Simulation summary

cubic NpPd3 in #221, gap: HSE06
functional: r²SCAN, with independent particles
layer thickness d (OD = 3, λ = 193 nm): 41 nm
n_film(193 nm): 1.11
Im(ñ) of the film at 193 nm: 2.67

tetragonal BiOSc2 in #129, gap: HSE06
functional: r²SCAN, with independent particles
layer thickness d (OD = 3, λ = 193 nm): 58 nm
n_film(193 nm): 1.29
Im(ñ) of the film at 193 nm: 1.91

tetragonal Al8Fe4Lu in #139, gap: HSE06
functional: r²SCAN, with independent particles
layer thickness d (OD = 3, λ = 193 nm): 41 nm
n_film(193 nm): 1.34
Im(ñ) of the film at 193 nm: 2.67

hexagonal Sc6Te2Zn in #189, gap: HSE06
functional: r²SCAN, with independent particles
layer thickness d (OD = 3, λ = 193 nm): 62 nm
n_film(193 nm): 1.64
Im(ñ) of the film at 193 nm: 1.73

rhombohedral SbSc5Te4 in #166, gap: HSE06
functional: r²SCAN+rVV10, with independent particles
layer thickness d (OD = 3, λ = 193 nm): 51 nm
n_film(193 nm): 1.91
Im(ñ) of the film at 193 nm: 2.09

Au in Fm-3m, gap: HSE06
functional: r²SCAN, with independent particles
layer thickness d (OD = 3, λ = 193 nm): 91 nm
n_film(193 nm): 1.74
Im(ñ) of the film at 193 nm: 1.17

tetragonal MgRuSn4 in #140, gap: HSE06
functional: PBEsol, with independent particles
layer thickness d (OD = 3, λ = 193 nm): 46 nm
n_film(193 nm): 0.71
Im(ñ) of the film at 193 nm: 2.47

AlCHf2 MAX phase in #194, gap: HSE06
functional: r²SCAN, with independent particles
layer thickness d (OD = 3, λ = 193 nm): 54 nm
n_film(193 nm): 1.80
Im(ñ) of the film at 193 nm: 2.00